First-principles data

## NaAuSrSe2 (P2/c, No. 13)
r2SCAN meta-GGA results
density: 5.617 g/cm3
average nearest-neighbor distance ⟨dNN⟩: 2.675 angstrom
lattice parameter a: 7.294 angstrom
unit cell dimension b: 4.841 angstrom
c lattice constant: 8.006 angstrom
angle between the a and c axes of the conventional cell: 103.2 deg